Simulation summary

Compound  Space group  Case  Method  Remark  Result  measured
Bi2SnTe4  -  two-dimensional structure, constrained to the GeBi2Te4 lattice  GGA-PBE  -  electron affinity 4.1 eV  -
CdCu2Se4Si  I-4  +2.4% isotropic strain within the (001) plane  GGA-PBEsol  -  electron band mass 0.06 m₀  -
cubic O3SrTi  Pm-3m  +1.6% [111] uniaxial strain, lateral dimensions fixed  GW (G0W0@PBE)  -  calculated direct band gap 3.551 eV  unstrained O3SrTi (cubic perovskite, Pm-3m): smallest direct gap 3.75 eV (Γ-Γ)
Ga3O6Sc  Cm  -  MACE-MPA-0 (machine-learned potential)  -  V/N 11 Å3/atom  -
AsBeLi  P4/nmm  -  HSE06@PBE  -  calculated band-gap energy 1.7 eV  -
FeSe  F-43m  -  rev-vdW-DF2  not the ground state  density 6.193 g cm⁻³; mean nearest-neighbor separation 2.273 Å; cell parameter a 5.249 Å; shortest Fe–X distance (X any atom) 2.273 Å  FeSe (P4/nmm): density 6.7 g/cm³ (300 K)
Nb2NiSi8Ti5  Pm  -1% isotropic strain within the (001) plane  GGA-PBEsol  -  V/N 14 Å3/atom  -
CoFe8O16Zn3  P-4m2  -  r²SCAN  -  net magnetization 1.3 μB/atom  -